First-principles data

LiBe in Fd-3m / DFT (r2SCAN) / magnetization M 0.0 Bohr magnetons per atom
LaGaN₂ in Pbca, #61 / DFT (r2SCAN) / magnetization M 0.0 Bohr magnetons per atom
TiS₃ in P2₁/m, #11 / rev-vdW-DF2 / magnetization M 0.0 Bohr magnetons per atom
K₂TlBi in Fm3̄m, #225 / r2SCAN+rVV10 / magnetization M 0.0 Bohr magnetons per atom
RbNaAl₂(CN₂)₄ in P4₁22, #91 / DFT (r2SCAN) / magnetization M 0.0 Bohr magnetons per atom
SnGeS₂ in P2₁/c, #14 / r2SCAN+rVV10 / magnetization M 0.0 Bohr magnetons per atom
GeTe in P213 / r2SCAN+rVV10 / magnetization M 0.0 Bohr magnetons per atom
K₄NaCaNi₆O₁₂ in P1, #1 / r2SCAN+U (remark: the magnetic order is undecided) / magnetization M 0.0 Bohr magnetons per atom
LaMg7Al5 in Imm2 / DFT (r2SCAN) / magnetization M 0.0 Bohr magnetons per atom
YZrRu in Pnma, #62 / DFT (PBEsol) / magnetization M 0.0 Bohr magnetons per atom
Hf₃Te₅S in P3m1, #156 / DFT (r2SCAN) / magnetization M 0.0 Bohr magnetons per atom
BaSr₃Eu₂Mg₂Si₄O₁₆ in P2/c, #13 / DFT (r2SCAN) (remark: the magnetic order is undecided) / magnetization M 0.5 Bohr magnetons per atom
Cd2ZnO3 in Imm2 / DFT (r2SCAN) / magnetization M 0.0 Bohr magnetons per atom
CsPaO₃ in R3̄, #148 / hybrid DFT (HSE06) / magnetization M 0.0 Bohr magnetons per atom
Be₂VN₃ in Cc, #9 / DFT (r2SCAN) / magnetization M 0.0 Bohr magnetons per atom
Bi₂O₃ in I4̄3m, #217 / DFT (r2SCAN) / magnetization M 0.0 Bohr magnetons per atom